When the etch step (*As)2(*AsF)InF → the surface without it + InF(g) (InF leaving; once the site has reacted with 1 F2) on clean (110) surface of InAs (in-plane supercell area: 1.57 nm2) is calculated with r2SCAN+rVV10 (remark: not checked against measurements), the energy change of reaction through to fully separated products is 2.42 eV and the energy to desorb the gaseous product is 1.64 eV.

When the decomposition of adsorbed Al(CH$_{3}$CH(CH$_{2}$)CH$_{3}$)Cl to surface-bound Al(CH$_{3}$CH(CH$_{2}$)CH$_{3}$) and an adsorbed chlorine atom on the Al/Ru-terminated (110) surface of RuAl is calculated with r2SCAN+rVV10//rev-vdW-DF2 (remark: this method puts whole depositions too far uphill; the slab's lower magnetic state isn't used), the energy of reaction with all species adsorbed separately is 0.05 eV.